Calculated properties

amorphous In-Ga mixed oxide with a molar In-to-Ga ratio of 1:2, O atom (bonded to 2 In and 1 Ga at 1.81 to 2.10 Å), quenched structure 8, no defects by LAK on r2SCAN geometries (remark: such values missed their lab check; a learned potential made the glass) -> ¹⁷O quadrupolar coupling constant C_Q 4.42 MHz
α-cristobalite SiO2(101) with 4.9 single silanols per nm², N atom (in C6H17HfN2S; bonded to 2 C and Hf; one of 2 alike) of the adsorbed product of the step O-Hf(NEtMe)3* + H2S → O-Hf(NEtMe)2(SH)* + HNEtMe (earlier: Hf(NEtMe)4 binds at O-H and loses NEtMe as HNEtMe), coverage 0.61 per nm² by PBEsol ΔSCF on r2SCAN+rVV10 geometries (remark: not checked against measurements; the product may have lower forms) -> N 1s CLS (reference: N bound to 2 C and 1 Hf in gas-phase TEMAHf) 0.02 eV
w-aluminium nitride, Ti$_{\mathrm{Al}}$-Sc$_{\mathrm{Al}}$, charge 0, spin 1/2, about Cs symmetry, nucleus: Ti with 4 N at 1.96 to 2.04 Å, part of the defect and with the most spin by DD-PBE0 on HSE06 geometries (remark: transition-metal guests' couplings missed their lab check; the orbital term is left out, and may be large) -> ⁴⁷Ti anisotropic hyperfine coupling b (A∥ = a + 2b) 13.3 MHz
molybdenum (space group Im$\bar{3}$m), substitutional Cu-Cl pair (both on Mo sites), 108-site supercell, pair separation 2.87 Å, lattice-site separation 3.15 Å, 4 common host neighbors by DFT (r2SCAN) -> relaxation volume difference ΔΩ$_{rel}$ (pair minus sum of isolated defects) 0.2 Å³, largest shift in position of any host atom 0.05 angstrom, q$_{Bader}$(Cu) -0.39 e, closest Cu-Mo contact 2.65 angstrom, distance of the copper atom from its nominal lattice position 0.21 angstrom, q$_{Bader}$(Cl) -0.80 e
amorphous Ga-Zn mixed oxide with a molar Ga-to-Zn ratio of 2:1, O atom (bonded to 3 Ga and 1 Zn; 2.63 Å from the defect) at an O vacancy holding one H (charge +1; as H on metal; the missing O was bonded to 3 Ga; nearest metals Ga at 1.7 Å, Ga at 2.1 Å, Ga at 3.0 Å, Ga at 3.0 Å and Zn at 3.1 Å) by DFT (r2SCAN) (remark: not checked against measurements; a learned potential made the glass; without the cell's charged background, about 0.2 eV higher per unit of positive charge; with the core hole its sign may differ) -> initial-state O 1s core-level binding energy shift relative to the O average in the defect-free film 0.06 eV, ΔE$_{B}$(O 1s, initial state) with respect to the same site in the defect-free cell 0.14 eV
hydroxylated β-Ga2O3(010), with 5.8 terminal OH and 5.8 bridging OH per nm², Cl atom (in AlCl2; bonded to Al) of the adsorbed product of the step O-H* + AlCl3 → O-AlCl2* + HCl, coverage 0.73 per nm² by r2SCAN+rVV10 (remark: the product may have lower forms) -> Cl–Al bond length 2.20 angstrom, height above the topmost non-hydrogen atom of the adsorbate-free surface 2.1 angstrom
H/Ge(001)-(2×1), reaction CH3(g) + H* → CH4(g) (abstraction by a radical) at a surface Sn atom next to Ge, in-plane supercell area 2.56 nm² by rev-vdW-DF2//r2SCAN+rVV10 (remark: r2SCAN+rVV10 missed its lab check on barriers; no saddle was found; the barrier from the intact adsorbed state is unknown) -> maximum uphill energy along the full pathway through desorption, from any state to any later one 0.12 eV
ferroelectric orthorhombic hafnium dioxide, V$_{\mathrm{O}}$-C$_{\mathrm{O}}$, charge +1, spin 1/2, on the O site with 4 Hf at a mean 2.18 Å and the O site with 4 Hf at a mean 2.18 Å, about C1 symmetry, nucleus: Hf with 6 O at 2.06 to 2.34 Å and 1 C at 2.44 Å, 2.44 Å from the atom with the most spin by PBEsol on HSE06 geometries (remark: this charge is never the stable one; the electron may be partly the host's own; the isotropic part lacks core polarization) -> ¹⁷⁷Hf Fermi contact hyperfine interaction 24.2 MHz, axial part (A∥ − A$_{iso}$)/2 of the ¹⁷⁷Hf hyperfine tensor 6.90 MHz
amorphous Ga-Zn mixed oxide with a molar Ga-to-Zn ratio of 1:5, Zn atom (bonded to 4 O at 1.93 to 2.09 Å), quenched structure 4, no defects by LAK on r2SCAN geometries (remark: such values missed their lab check; a learned potential made the glass) -> ⁶⁷Zn quadrupole coupling constant (C_Q) 27.4 MHz
anatase TiO2 (space group I41/amd), N on O's site, net spin 0 μB at charge +7 and 1 μB at charge +6 by hybrid DFT (HSE06) (remark: it has rearranged away from the named sites; the same atoms are lower as another defect; one charge is never the lowest (negative U); an unsure charge correction; one vibration describes it poorly; from an extrapolated curve; such barriers missed their lab check, and real ones can be far lower) -> ΔE$_{b}$ for electron capture, q = +7 (classical, from potential energy curves along the configuration coordinate) 0.00 eV, Marcus-theory energy barrier to electron capture, initial charge +7 0.00 eV
interstitial O near the interface of amorphous ZrO2 on amorphous Al2O3, 2.7 Å into the amorphous ZrO2 from interface 1, bonded to 1 Al + 1 O at charge +2, bonded to 3 Al at charge -2 by DFT (r2SCAN) (remark: one site in one model; shallow levels aren't counted; includes a wider rearrangement of the stack; the defect moves or rebonds away from this site; its depth differs with its charge) -> most stable defect charge state with the Fermi energy at the amorphous ZrO$_{2}$ valence-band edge 1 e, charge state of lowest formation energy at the conduction band minimum of amorphous ZrO$_{2}$ -2 e
osmium (space group P6$_{3}$/mmc), Fe substituting for Os at the I2 intrinsic stacking fault on (0001) by DFT (r2SCAN) (remark: not checked against measurements) -> segregation energy at the site closest to the fault plane (negative = bound) -0.235 eV
clean Al(111), band of the C-C stretch of CH bonded to two C (mixed with the bend of CH bonded to two C; the 3rd highest in wavenumber of 4 such; one mode per cell) at the reacting site after the step RuCp2 → Ru(C5H5)* + C5H5*, 1.1 nm² per periodic cell by DFT-PBEsol (remark: not checked against measurements; the product may have lower forms) -> infrared band strength per cell for out-of-plane polarisation 0.1 km/mol
GaSb (space group F-43m), recoiling Sb atom, bonded to 4 Ga, 144-atom cell at 0 K, kicked about 3° off [111], 68° from pointing at a bonded neighbour, on a line that passes 2.3 Å from the Ga atom 4.5 Å ahead by r2SCAN molecular dynamics -> largest single-atom E$_{kin}$ excluding the struck atom, following a recoil of 6.91 eV 0.7 eV, largest single-atom E$_{kin}$ excluding the struck atom, following a recoil of 8.29 eV 1.4 eV, largest single-atom E$_{kin}$ excluding the struck atom, following a recoil of 9.95 eV 2.3 eV, largest single-atom E$_{kin}$ excluding the struck atom, following a recoil of 10.9 eV 2.3 eV, largest single-atom E$_{kin}$ excluding the struck atom, following a recoil of 11.9 eV 0.8 eV, largest single-atom E$_{kin}$ excluding the struck atom, following a recoil of 13.1 eV 0.7 eV
amorphous Si3N4 with 4.3 NH2 and 4.3 NH per nm², gain peak (mostly the umbrella of CH3 bonded to Si) in the infrared difference spectrum (after less before, reacting groups only, field normal to the surface, 20 cm-1 line width) of the step N-H* + SiMe3(NMe2) → N-SiMe3* + HNMe2, 1.2 nm² cell by r2SCAN+rVV10 (remark: such values missed their lab check in r2SCAN+rVV10; one small patch, and a learned potential made the glass; the product may have lower forms) -> band position (harmonic approximation) 1264 cm⁻¹
zirconium(IV) silicate (space group I4$_{1}$/amd), point defect N$_{\mathrm{O}}$, total magnetization (μB): 1 for q = +2, 0 for q = +1, metastable minimum for q = +2 by hybrid DFT (HSE06) (remark: one charge is never the lowest (negative U); the same atoms are lower as another defect; such energies were too low in their lab check) -> vertical optical emission energy, conduction band to defect, charge +2 before capture 4.04 eV, vertical photoionization energy for hole emission from charge state +2 2.42 eV